According to optB88-vdW, the SrSb2 (110) surface [P2_1/m] (9.5 Å film) has a D(E) averaged from about 0.2 eV below to about 0.2 eV above E_F of 0.498 states/eV per atom.